β-Ga2O3 (C2/m), Be on Ga's site next to Fe on Ga's site, in its lowest form at each charge by DD-r²SCAN (remark: the supercell may bias an open shell's anisotropy; not checked against measurements) => slope of the formation energy with tensile biaxial strain in the (001) plane (charge -1, Fermi level at the valence band top) 70 meV/%, slope of the formation energy with tensile strain under uniaxial stress along [100] (charge -1, Fermi level at the valence band top) 1 meV/%
zircon-type hafnium(IV) silicate, Y–P defect pair (Y$_{Hf}$–P$_{Si}$), in its lowest form at each charge by HSEsol (remark: the supercell may bias an open shell's anisotropy; not checked against measurements) => slope of the formation energy with tensile biaxial strain in the (001) plane (charge +1, Fermi level at the valence band top) -192 meV/%, slope of the formation energy with tensile strain under uniaxial stress along [100] (charge +1, Fermi level at the valence band top, minimum over orientations) -96 meV/%, slope of the formation energy with tensile strain under uniaxial stress along [100] (charge +1, Fermi level at the valence band top, maximum over orientations) -85 meV/%
monoclinic zirconium(IV) oxide, vacancy–Sc defect pair (V$_{O}$–Sc$_{Zr}$), in its lowest form at each charge by DD-r²SCAN (remark: the supercell may bias an open shell's anisotropy; not checked against measurements) => slope of the formation energy with tensile biaxial strain in the (001) plane (charge 0) 29 meV/%, slope of the formation energy with tensile strain under uniaxial stress along [100] (charge 0) -9 meV/%
monoclinic HfO2 (P21/c), interstitial Fe, in its lowest form at each charge by DD-r²SCAN (remark: the supercell may bias an open shell's anisotropy; not checked against measurements) => slope of the formation energy with tensile biaxial strain in the (001) plane (charge +2, Fermi level at the valence band top) -118 meV/%, slope of the formation energy with tensile strain under uniaxial stress along [100] (charge +2, Fermi level at the valence band top) 18 meV/%
B1 magnesium monoxide, Ni-for-Mg substitution (Ni$_{Mg}$), in its lowest form at each charge by hybrid DFT (HSE06) (remark: the supercell may bias an open shell's anisotropy; not checked against measurements) => slope of the formation energy with tensile biaxial strain in the (001) plane (charge -1, Fermi level at the valence band top, minimum over orientations) -104 meV/%, slope of the formation energy with tensile biaxial strain in the (001) plane (charge -1, Fermi level at the valence band top, maximum over orientations) -13 meV/%, slope of the formation energy with tensile strain under uniaxial stress along [110] (charge -1, Fermi level at the valence band top, minimum over orientations) -50 meV/%, slope of the formation energy with tensile strain under uniaxial stress along [110] (charge -1, Fermi level at the valence band top, maximum over orientations) -6 meV/%
hexagonal lanthanum sesquioxide, vacancy–Hf defect pair (V$_{O}$–Hf$_{La}$), in its lowest form at each charge by DD-r²SCAN (remark: the supercell may bias an open shell's anisotropy; not checked against measurements) => slope of the formation energy with tensile biaxial strain in the (001) plane (charge +2, Fermi level at the valence band top) 252 meV/%, slope of the formation energy with tensile strain under uniaxial stress along [100] (charge +2, Fermi level at the valence band top, minimum over orientations) 48 meV/%, slope of the formation energy with tensile strain under uniaxial stress along [100] (charge +2, Fermi level at the valence band top, maximum over orientations) 50 meV/%
ordered Hf$_{0.5}$Zr$_{0.5}$O$_{2}$ (#7), Sc–N defect pair (Sc$_{Hf}$–N$_{O}$), an ordered alloy, in its lowest form at each charge by DFT (r2SCAN) (remark: the supercell may bias an open shell's anisotropy; not checked against measurements) => slope of the formation energy with tensile biaxial strain in the (001) plane (charge +1, Fermi level at the valence band top) -32 meV/%, slope of the formation energy with tensile strain under uniaxial stress along [100] (charge +1, Fermi level at the valence band top) 24 meV/%
cubic Y2O3 (Ia-3), Al on Y's site next to F on O's site, in its lowest form at each charge by DFT (r2SCAN) (remark: the supercell may bias an open shell's anisotropy; not checked against measurements) => slope of the formation energy with tensile biaxial strain in the (001) plane (charge 0, minimum over orientations) 83 meV/%, slope of the formation energy with tensile biaxial strain in the (001) plane (charge 0, maximum over orientations) 106 meV/%, slope of the formation energy with tensile strain under uniaxial stress along [110] (charge 0, minimum over orientations) 12 meV/%, slope of the formation energy with tensile strain under uniaxial stress along [110] (charge 0, maximum over orientations) 63 meV/%
alpha-Al2O3 (R-3c), Mg on Al's site next to Y on Al's site, in its lowest form at each charge by DD-r²SCAN (remark: the supercell may bias an open shell's anisotropy; not checked against measurements) => slope of the formation energy with tensile biaxial strain in the (001) plane (charge 0) -562 meV/%, slope of the formation energy with tensile strain under uniaxial stress along [100] (charge 0, minimum over orientations) -231 meV/%, slope of the formation energy with tensile strain under uniaxial stress along [100] (charge 0, maximum over orientations) -170 meV/%
argutite (germanium(IV) oxide), Ta-for-Ge substitution (Ta$_{Ge}$), in its lowest form at each charge by hybrid DFT (HSE06) (remark: the supercell may bias an open shell's anisotropy; not checked against measurements) => slope of the formation energy with tensile biaxial strain in the (001) plane (charge 0) -81 meV/%, slope of the formation energy with tensile strain under uniaxial stress along [100] (charge 0) -22 meV/%
cuprite (red copper oxide), vacancy–Zn defect pair (V$_{O}$–Zn$_{Cu}$), in its lowest form at each charge by DD-r²SCAN (remark: the supercell may bias an open shell's anisotropy; not checked against measurements) => slope of the formation energy with tensile biaxial strain in the (001) plane (charge 0, minimum over orientations) 29 meV/%, slope of the formation energy with tensile biaxial strain in the (001) plane (charge 0, maximum over orientations) 31 meV/%, slope of the formation energy with tensile strain under uniaxial stress along [110] (charge 0, minimum over orientations) 4 meV/%, slope of the formation energy with tensile strain under uniaxial stress along [110] (charge 0, maximum over orientations) 13 meV/%
sinoite (disilicon dinitride oxide), Al–Al defect pair (Al$_{Si}$–Al$_{Si}$), in its lowest form at each charge by DD-r²SCAN (remark: the supercell may bias an open shell's anisotropy; not checked against measurements) => slope of the formation energy with tensile biaxial strain in the (001) plane (charge +1, Fermi level at the valence band top) -136 meV/%, slope of the formation energy with tensile strain under uniaxial stress along [100] (charge +1, Fermi level at the valence band top) -66 meV/%
rutile tin(IV) oxide, Zn–N defect pair (Zn$_{Sn}$–N$_{O}$), in its lowest form at each charge by DFT (r2SCAN) (remark: the supercell may bias an open shell's anisotropy; not checked against measurements) => slope of the formation energy with tensile biaxial strain in the (001) plane (charge 0) 27 meV/%, slope of the formation energy with tensile strain under uniaxial stress along [100] (charge 0, minimum over orientations) -32 meV/%, slope of the formation energy with tensile strain under uniaxial stress along [100] (charge 0, maximum over orientations) 43 meV/%
alpha-quartz silicon(IV) oxide, Sn–F defect pair (Sn$_{Si}$–F$_{O}$), in its lowest form at each charge by DD-r²SCAN (remark: the supercell may bias an open shell's anisotropy; not checked against measurements) => slope of the formation energy with tensile biaxial strain in the (001) plane (charge 0) -130 meV/%, slope of the formation energy with tensile strain under uniaxial stress along [100] (charge 0, minimum over orientations) -90 meV/%, slope of the formation energy with tensile strain under uniaxial stress along [100] (charge 0, maximum over orientations) -29 meV/%
cubic diindium trioxide, Ti–N defect pair (Ti$_{In}$–N$_{O}$), in its lowest form at each charge by DFT (r2SCAN) (remark: the supercell may bias an open shell's anisotropy; not checked against measurements) => slope of the formation energy with tensile biaxial strain in the (001) plane (charge +3, Fermi level at the valence band top, minimum over orientations) -85 meV/%, slope of the formation energy with tensile biaxial strain in the (001) plane (charge +3, Fermi level at the valence band top, maximum over orientations) 26 meV/%, slope of the formation energy with tensile strain under uniaxial stress along [110] (charge +3, Fermi level at the valence band top, minimum over orientations) -33 meV/%, slope of the formation energy with tensile strain under uniaxial stress along [110] (charge +3, Fermi level at the valence band top, maximum over orientations) 19 meV/%
zircon (ZrSiO$_{4}$), vacancy–P defect pair (V$_{Si}$–P$_{Si}$), in its lowest form at each charge by DD-r²SCAN (remark: the supercell may bias an open shell's anisotropy; not checked against measurements) => slope of the formation energy with tensile biaxial strain in the (001) plane (charge 0) -116 meV/%, slope of the formation energy with tensile strain under uniaxial stress along [100] (charge 0, minimum over orientations) -110 meV/%, slope of the formation energy with tensile strain under uniaxial stress along [100] (charge 0, maximum over orientations) -1 meV/%